{"formula": "bare TiN(100)", "case": "RuO4 adsorbed on a full inhibitor layer of pyrrole (bound by pyrrole → C4H4N* + ½ H2; 3.9 per nm²), 1.78 nm² cell", "xc": "r²SCAN+rVV10", "remark": "the inhibitors move aside, over an unknown barrier", "nearest-neighbour distance from the molecule's O to surface Ti [Å]": 1.75, "elevation of the precursor's Ru above the highest non-hydrogen atom of the undisturbed layer [Å]": -1.4, "total Bader charge of the adsorbed molecule [e]": -1.81}